Simulation summary

When the ligand transfer F* + Al(CH3)3 → CH3* + AlF(CH3)2, which hands CH3 to a top Zr atom (originally bonded to 6 F; already with 2 CH3 in place of as many F) on β-ZrF4(100) (1.54 nm² cell) is calculated with r2SCAN+rVV10 (remark: the ligand ends on another atom), the C-Zr separation in the product between the intended bonding partners is 3.89 Å.